{"formula": "potassium bisulfate", "sg": "#1", "xc": "r²SCAN+rVV10", "theoretical density [g/cm³]": 2.48, "atomisation energy per atom [eV/atom]": 4.23, "expt.": "KHSO4 (mercallite, Pbca): density 2.322 g/cm³"}
{"formula": "Ta2WCu2Si2", "sg": "I4/mmm", "xc": "PBE", "theoretical density [g/cm³]": 11.95, "formation energy ΔE_cp relative to the most competing phases [meV atom⁻¹]": 82, "atomisation energy per atom [eV/atom]": 6.11, "total DOS at the Fermi energy [per eV per atom]": 0.17}
{"formula": "RbBF4", "sg": "I-4", "xc": "r²SCAN+rVV10", "theoretical density [g/cm³]": 3.40, "atomisation energy per atom [eV/atom]": 5.04}
{"formula": "α-PbO2-type germanium dioxide", "sg": "#60", "xc": "r2SCAN", "theoretical density [g/cm³]": 6.35, "formation energy ΔE_cp relative to the most competing phases [meV atom⁻¹]": 36, "atomisation energy per atom [eV/atom]": 4.97, "expt.": "GeO2 (phase not stated): density 4.28 g/cm³; GeO2 (rutile, P42/mnm): cohesive energy 340.9 kcal/mol, or 4.928 eV per atom"}
{"formula": "sulvanite-type copper tantalum selenide", "xc": "r2SCAN", "theoretical density [g/cm³]": 6.27, "formation energy ΔE_cp relative to the most competing phases [meV atom⁻¹]": -90, "atomisation energy per atom [eV/atom]": 4.32}
{"formula": "Co2K2Sb2Cl", "sg": "#139", "xc": "r2SCAN", "theoretical density [g/cm³]": 4.58, "formation energy ΔE_cp relative to the most competing phases [meV atom⁻¹]": 164, "atomisation energy per atom [eV/atom]": 3.17, "total DOS at the Fermi energy [per eV per atom]": 0.26}
{"formula": "cobalt oxide (Co8O9)", "sg": "#8", "xc": "r²SCAN+U", "theoretical density [g/cm³]": 4.84, "formation energy ΔE_cp relative to the most competing phases [meV atom⁻¹]": 135}
{"formula": "W3Ti5B4N4", "sg": "#38", "xc": "r2SCAN", "theoretical density [g/cm³]": 9.26, "atomisation energy per atom [eV/atom]": 6.91, "total DOS at the Fermi energy [per eV per atom]": 0.36}
{"formula": "iron zinc carbide (Fe3ZnC)", "sg": "#166", "xc": "r2SCAN", "theoretical density [g/cm³]": 7.18, "formation energy ΔE_cp relative to the most competing phases [meV atom⁻¹]": 97, "atomisation energy per atom [eV/atom]": 4.53, "total DOS at the Fermi energy [per eV per atom]": 0.34}
{"formula": "Mn-Ga-Al compound Mn5Ga3Al2", "sg": "#123", "xc": "r2SCAN", "theoretical density [g/cm³]": 6.37, "formation energy ΔE_cp relative to the most competing phases [meV atom⁻¹]": 2, "atomisation energy per atom [eV/atom]": 3.46, "total DOS at the Fermi energy [per eV per atom]": 0.35}
{"formula": "tin tungstate", "sg": "#152", "xc": "PBE", "theoretical density [g/cm³]": 4.44, "formation energy ΔE_cp relative to the most competing phases [meV atom⁻¹]": 17, "atomisation energy per atom [eV/atom]": 5.89}
{"formula": "Hg3SO4", "sg": "#1", "case": "non-spin-polarized", "xc": "r2SCAN", "theoretical density [g/cm³]": 7.55, "atomisation energy per atom [eV/atom]": 2.85}
{"formula": "Y-Co compound Y4Co5", "sg": "#38", "xc": "PBE", "theoretical density [g/cm³]": 6.34, "formation energy ΔE_cp relative to the most competing phases [meV atom⁻¹]": 19, "atomisation energy per atom [eV/atom]": 4.83, "total DOS at the Fermi energy [per eV per atom]": 0.90}
{"formula": "BePO2F3", "sg": "Ima2", "xc": "r2SCAN", "theoretical density [g/cm³]": 2.20, "formation energy ΔE_cp relative to the most competing phases [meV atom⁻¹]": -35}
{"formula": "chromium arsenate", "sg": "#109", "xc": "r2SCAN", "theoretical density [g/cm³]": 5.52, "formation energy ΔE_cp relative to the most competing phases [meV atom⁻¹]": 5, "atomisation energy per atom [eV/atom]": 4.72}
{"formula": "gold scandium selenide (AuScSe2)", "sg": "#166", "case": "non-spin-polarized", "xc": "r²SCAN+rVV10", "theoretical density [g/cm³]": 7.72, "atomisation energy per atom [eV/atom]": 4.32}